Simulation summary

Calculations on monoclinic Li$_2$TaO$_3$ (lithium tantalum oxide) (C2/m) (atomic ordering with Immm symmetry) with DFT-HSE06 (remark: doubtful: it includes the strain energy of another functional's geometry) yield an energy difference ΔE with respect to the C2/m ordered configuration of 14.14 meV per atom. Calculations on monoclinic ordered Au$_4$AgIn$_{0.5}$Ga$_{0.5}$ (P2/m) with PET-MAD-S 1.6 (machine-learned potential) yield an energy difference ΔE with respect to the C2/m ordered configuration of -0.606 meV per atom. Calculations on triclinic TaNb$_2$MoC$_4$ (tantalum niobium molybdenum carbide) (P$\bar{1}$) (atomic ordering with P$\bar{1}$ symmetry) with PET-MAD-S 1.6 (machine-learned potential) (remark: doubtful: the cells may differ in a second way, such as a distortion that only some of them made, so their differences needn't come from the stated change) yield an energy difference ΔE with respect to the C2/m ordered configuration of -12.77 meV per atom. With DFT-r2SCAN, we obtain for Pb2STe (P2/m) an energy difference ΔE with respect to the C2/m ordered configuration of 51.31 meV per atom. With DFT-HSE06, we obtain for triclinic Fe-Pt-Ni compound FePt$_3$Ni$_2$ (P1) (atomic ordering with Cm symmetry) (remark: doubtful: it includes the strain energy of another functional's geometry) an energy difference ΔE with respect to the C2/m ordered configuration of -37.22 meV per atom. With DFT-HSE06, we obtain for Cd5S2Se2Te (P1) (remark: doubtful: it includes the strain energy of another functional's geometry) an energy difference ΔE with respect to the C2/m ordered configuration of -4.830 meV per atom. Calculations on triclinic Hf$_2$ZrSnS$_8$ (hafnium zirconium tin sulfide) (P1) (atomic ordering with Cm symmetry) with SevenNet-l3i5+D3(BJ) (machine-learned potential) yield an energy difference ΔE with respect to the C2/m ordered configuration of 0.802 meV per atom. Calculations on triclinic WSeTe (P$\bar{1}$) (atomic ordering with P$\bar{1}$ symmetry) with MACE-MPA-0 (machine-learned potential) (remark: doubtful: it includes the strain energy of another functional's geometry) yield an energy difference ΔE with respect to the C2/m ordered configuration of 37.19 meV per atom. Calculations on monoclinic Zr-V-Co-Cu compound Zr$_2$VCo$_2$Cu (P2$_1$/m) with DFT-HSE06 (remark: doubtful: it includes the strain energy of another functional's geometry) yield an energy difference ΔE with respect to the C2/m ordered configuration of -30.12 meV per atom. With AM05, we obtain for triclinic ordered Sc$_{0.4}$In$_{0.2}$Ga$_{0.4}$N (P$\bar{1}$) (P$\bar{1}$ ordering, 56% unlike pairs) (remark: doubtful: it includes the strain energy of another functional's geometry) an energy difference ΔE with respect to the C2/m ordered configuration of -1.079 meV per atom. Calculations on TaNbCN (C2) with BLYP (remark: doubtful: it includes the strain energy of another functional's geometry) yield an energy difference ΔE with respect to the C2/m ordered configuration of 0.501 meV per atom. Calculations on triclinic SnTeS$_4$ (P$\bar{1}$) (P$\bar{1}$ ordering, 50% unlike pairs) with HSE06+D3 yield an energy difference ΔE with respect to the C2/m ordered configuration of -17.31 meV per atom.